FeB-type SiTi [Pnma, orthorhombic] by HSE (remark: without LO-TO splitting) -> highest optical phonon frequency at Γ 473 cm-1
AuCuLu10 [I4/mmm, tetragonal] by r²SCAN (remark: without LO-TO splitting) -> highest optical phonon frequency at Γ 118 cm-1
Al3PSb2 [P3m1, trigonal], uniaxial strain ε = -1.6% along [0001] by r²SCAN (remark: without LO-TO splitting) -> highest optical phonon frequency at Γ 446 cm-1
Pb4S3Se2Zn [I4mm, tetragonal] by GGA-PBEsol (remark: without LO-TO splitting) -> highest optical phonon frequency at Γ 242 cm-1